r2SCAN predicts that CuYTeS [Cm, No. 8] has a direction-averaged hole mass mh (harmonic mean) of 0.338 m₀, a VRH shear modulus G of 30.78 GPa, a polycrystalline Young's modulus (Hill) of 79.66 GPa, a max. Γ phonon freq. (computed cell) of 289.1 cm^-1, an energy of mixing ΔE_mix (reference states: YCuS2 and YCuTe2, both in space group P3m1) of 39.94 meV/atom and a Poisson's ratio (Voigt–Reuss–Hill average) of 0.294.
MS1 gives ZnPb3STeSe2 [Amm2, No. 38] a direction-averaged hole mass mh (harmonic mean) of 0.279 m₀.